Calculated properties

| compound | space group | case | theory | remark | result |
|---|---|---|---|---|---|
| Hg2Zn3Se5 | Cm, #8 | neutral V(Se) defect (site 2 of 5), 30-atom host supercell, chemical potentials taken from the elemental phases | SevenNet-0 (machine-learned potential) | - | defect formation enthalpy ΔHf 1.21 eV |
| Re2WNi12 | I4/m | - | r2SCAN+rVV10 | - | cell volume per atom 11.1 Å³ per atom |
| Mg3Zn3Ga2 | Cmcm, #63 | (010) surface, 10.2 Å thick film | N12 | doubtful: it includes the strain energy of another functional's geometry | surface energy σ 0.84 J m-2 |
| Ti2Co3Si | P63/mmc, #194 | - | r2SCAN meta-GGA | - | a-axis length 4.785 Å; c 7.294 Å |